| crystal | case | theory | remark | Eb (positive = bound) vs. 2 isolated interstitial H atoms 3.5 Å into a-HfO2, EF at the CBM of a-La2O3 [eV] |
|---|---|---|---|---|
| an O vacancy with added 2 H near the interface of amorphous La2O3 on amorphous HfO2 | 0.5 Å into the amorphous HfO2 from interface 1 | HSE06 hybrid DFT | one site in one model; not checked against measurements | -0.06 |